HSE06 run on monoclinic CuGe2As3 (#9) finished: theoretical minimum direct energy gap = 0.16 eV, theoretical SOC-corrected band gap = 0.05 eV
RPBE run on YGe2 (Cmmm), (010) surface finished: DFT-RPBE adsorption energy E_ads of N = -0.05 eV